Relaxed structures from a DFT study of these cases, among others:
- the reaction Ga(NMe2)2* + F* + HNMe2(g) → Ga(NMe2)3* + HF(g) at a top Ga atom (originally bonded to 6 F) on GaF3(01-12) at its sixfold site
- the reaction Ga(NMe2)3* → Ga vacancy + Ga(NMe2)3(g) at a top Ga atom (originally bonded to 6 F) on GaF3(01-12) at its sixfold site
- the reaction Ga* + 3 F* → Ga vacancy + GaF3(g) at a top Ga atom (originally bonded to 6 F) on GaF3(01-12) at its sixfold site
- the reaction Ga* + 3 F* + 3 HNMe2(g) → Ga vacancy + Ga(NMe2)3(g) + 3 HF(g) at a top Ga atom (originally bonded to 6 F) on GaF3(01-12) at its sixfold site
- the vacancy left by removing a top Ga atom (originally bonded to 6 F) and 3 F on GaF3(01-12) at its sixfold site
- the etch reaction GaF3(s) + 3 HNMe2(g) → Ga(NMe2)3(g) + 3 HF(g) of bulk GaF3 (R-3c)
- gaseous Ga(NMe2)3
- the reaction Ga(NMe2)2* + F* + Ga(NMe2)3(g) → Ga(NMe2)3* + GaF(NMe2)2(g) at a top Ga atom (originally bonded to 6 F) on GaF3(01-12) at its sixfold site

They can include metastable forms and reference structures, such as a clean host or a free molecule. Learned potentials proposed many of the starting structures, and made any amorphous part.

A slab (C6F141Ga48H18N3), relaxed in r2SCAN+rVV10 with the first 56 atoms held:
216
Lattice="14.2072 0 0 0.9766 14.1736 0 0 0 30" pbc="T T F"
F 6.819 0.623 6
F 13.922 0.623 6
F 3.511 4.167 6.001
F 10.614 4.166 6
F 7.306 7.71 6
F 14.411 7.71 6
F 3.999 11.253 6
F 11.103 11.253 6
F 2.131 0.551 7.268
F 9.235 0.551 7.268
F 4.355 1.89 7.332
F 11.459 1.89 7.331
F 5.927 4.095 7.269
F 13.031 4.095 7.268
F 1.047 5.433 7.332
F 8.151 5.433 7.331
F 2.62 7.638 7.269
F 9.723 7.638 7.268
F 4.843 8.977 7.332
F 11.947 8.977 7.331
F 6.415 11.182 7.269
F 13.519 11.181 7.269
F 1.536 12.52 7.332
F 8.639 12.52 7.331
Ga 0.254 0.226 7.605
Ga 7.357 0.226 7.605
Ga 4.05 3.77 7.606
Ga 11.153 3.77 7.605
Ga 0.742 7.313 7.606
Ga 7.846 7.313 7.605
Ga 4.538 10.857 7.606
Ga 11.642 10.857 7.605
Ga 3.792 0.278 8.02
Ga 10.896 0.278 8.02
Ga 0.484 3.821 8.02
Ga 7.588 3.821 8.02
Ga 4.28 7.365 8.02
Ga 11.384 7.365 8.02
Ga 0.973 10.908 8.02
Ga 8.076 10.908 8.02
F 7.137 2.047 8.249
F 14.241 2.047 8.249
F 2.252 3.317 8.225
F 9.355 3.317 8.225
F 3.829 5.591 8.25
F 10.933 5.591 8.249
F 6.048 6.86 8.226
F 13.151 6.86 8.225
F 7.626 9.134 8.249
F 14.729 9.134 8.25
F 2.74 10.403 8.226
F 9.844 10.403 8.225
F 4.318 12.678 8.249
F 11.421 12.678 8.249
F 6.536 13.947 8.225
F 13.639 13.947 8.225
F 8.866 14.07 9.449
F 4.542 3.439 9.495
F 11.69 3.44 9.451
F 1.251 6.998 9.469
F 8.375 6.997 9.48
F 12.171 10.534 9.46
F 5.034 10.568 9.495
F 1.753 14.079 9.463
F 3.405 0.864 9.715
F 10.508 0.893 9.703
F 7.198 4.422 9.704
F 14.33 4.437 9.705
F 3.931 7.942 9.724
F 11.017 7.972 9.712
F 7.693 11.516 9.699
F 14.82 11.527 9.706
F 5.754 0.889 10.831
F 12.859 0.902 10.844
F 8.124 2.242 10.839
F 1.005 2.251 10.848
F 9.568 4.425 10.825
F 4.808 5.736 10.823
F 6.293 7.979 10.831
F 10.058 11.532 10.809
F 11.912 5.799 10.873
F 13.36 7.979 10.888
F 1.489 9.343 10.869
F 8.623 9.314 10.925
F 2.965 11.539 10.944
F 12.39 12.889 10.861
F 2.485 4.444 10.95
F 5.281 12.86 10.971
Ga 0.459 0.48 11.206
Ga 7.56 0.473 11.183
Ga 11.369 4.02 11.184
Ga 0.969 7.559 11.232
Ga 11.849 11.108 11.204
Ga 4.29 4.019 11.284
Ga 8.051 7.545 11.257
Ga 4.759 11.065 11.297
Ga 8.315 11.112 11.445
Ga 4.014 0.482 11.476
Ga 11.119 0.484 11.465
Ga 0.717 4.026 11.465
Ga 7.828 4.009 11.45
Ga 4.543 7.519 11.502
Ga 11.614 7.575 11.484
Ga 1.199 11.115 11.473
F 2.203 0.084 11.848
F 9.307 0.078 11.826
F 10.832 2.315 11.832
F 13.105 3.601 11.81
F 7.556 5.814 11.847
F 14.608 5.844 11.833
F 2.693 7.137 11.827
F 9.816 7.143 11.848
F 11.322 9.403 11.848
F 6.531 10.644 11.812
F 13.591 10.7 11.814
F 0.892 12.952 11.823
F 8.009 12.95 11.802
F 3.742 2.311 11.871
F 6.044 3.574 11.86
F 4.223 9.363 11.852
F 7.177 1.144 12.942
F 14.274 1.127 12.968
F 10.975 4.661 12.953
F 0.602 8.193 13.004
F 11.485 11.756 12.973
F 5.12 7.087 13.11
F 7.695 8.058 13.102
F 4.485 11.579 13.142
F 11.644 0.137 13.227
F 4.567 0.193 13.239
F 1.249 3.623 13.197
F 8.39 3.637 13.213
F 4.042 4.633 13.157
F 1.689 10.785 13.225
F 8.924 10.837 13.161
F 12.124 7.246 13.265
F 13.412 4.613 14.337
F 6.769 11.81 14.277
F 2.46 1.133 14.442
F 12.035 2.428 14.414
F 1.511 5.966 14.423
F 13.813 11.71 14.45
F 2.019 13.117 14.442
F 9.186 13.117 14.351
F 9.571 1.078 14.454
F 4.957 2.495 14.534
F 8.673 5.922 14.511
Ga 0.661 0.726 14.648
Ga 7.768 0.694 14.6
Ga 11.649 4.22 14.581
F 6.399 4.706 14.623
F 10.043 8.054 14.611
F 12.384 9.538 14.577
Ga 1.191 7.823 14.702
Ga 12.025 11.361 14.673
Ga 8.236 7.755 14.832
Ga 4.531 4.262 14.891
F 2.914 8.051 14.932
Ga 4.998 11.494 14.932
Ga 0.96 4.236 15.017
Ga 8.507 11.413 14.981
Ga 11.386 0.694 15.073
Ga 4.268 0.774 15.054
Ga 8.207 4.162 15.053
Ga 11.889 7.749 15.128
H 5.809 8.828 15.109
Ga 1.432 11.329 15.075
H 5.212 7.192 15.15
F 8.061 9.605 15.162
F 10.036 3.687 15.313
F 2.763 3.756 15.293
F 3.253 10.878 15.281
F 6.143 0.272 15.356
F 13.224 0.259 15.372
F 0.461 2.391 15.418
F 7.597 2.374 15.379
F 11.468 5.845 15.424
F 13.738 7.335 15.389
F 0.845 9.542 15.394
F 10.379 10.937 15.355
F 11.868 13.05 15.445
F 4.657 13.207 15.442
C 5.663 7.969 15.756
N 6.974 7.494 16.316
F 5.629 10.683 16.341
H 3.513 6.718 16.395
H 5.008 8.277 16.567
F 8.265 12.008 16.608
F 3.959 1.292 16.7
F 11.021 1.333 16.664
F 0.594 4.745 16.66
N 4.729 4.983 16.711
F 1.099 11.955 16.674
H 9.43 6.274 16.815
F 11.494 8.136 16.792
N 8.07 4.608 16.975
Ga 6.503 5.759 17.119
C 3.636 5.925 17.124
H 2.703 5.371 17.218
H 7.241 9.429 17.201
H 5.295 3.017 17.364
H 10.107 4.824 17.539
C 9.21 5.439 17.474
C 7.384 8.389 17.47
H 7.206 2.759 17.63
H 3.612 3.421 17.63
C 4.623 3.817 17.657
H 8.43 8.212 17.72
H 8.962 2.867 17.79
C 8.025 3.421 17.882
H 3.891 6.346 18.099
H 6.768 8.152 18.335
H 8.972 5.816 18.471
H 4.86 4.163 18.664
H 7.906 3.766 18.91
F 6.332 6.021 18.864
